First-principles data

r2SCAN ΔSCF gives a Ga atom (with a share of the trapped electrons; neighbours O at 1.87, 1.90 and 1.96 Å; nearest metal Zn at 2.71 Å; 2.79 Å from the defect) at interstitial H (charge -1; as a hydroxyl; nearest metals Zn at 2.3 Å, Ga at 2.4 Å, Ga at 2.5 Å, Ga at 2.7 Å and Ga at 2.8 Å) in a-Ga-Zn-O (cation ratio Ga:Zn = 2:1) (remark: not checked against measurements; a learned potential made the glass; metals trap two of the electrons; includes a lasting rearrangement of the glass; without the cell's charged background, about 0.2 eV higher per unit of positive charge) a Ga 2p core-level shift (CLS) from the mean Ga binding energy in the pristine film of -0.25 eV.